r²SCAN gives SrCrHO₂ (space group P4/mmm, #123) a volume of 11.0 Å³/atom.

r²SCAN predicts that Ca₂RuPdSn₄ (space group Amm2, #38) has a volume of 22.6 Å³/atom.